DFT results

zinc-blende ZnS(110) with one H2S per outermost Zn, two thirds intact and one third as SH + H, Al atom (in C2H6Al; bonded to 2 C, and to 2 S of the surface) of the adsorbed product of the step S-H* + AlMe3 → S-AlMe2* + CH4, surface coverage 0.82 nm⁻² / r2SCAN+rVV10 (remark: the surface is metastable, as it has a lower form; the product may have lower forms) / bonded Al–C distance 1.96 Å / d_min(Al_ads–S_surf) 2.36 Å / d_max(Al–S) to the surface 2.38 Å / z coordinate relative to the highest non-hydrogen atom of the slab without adsorbate 1.3 Å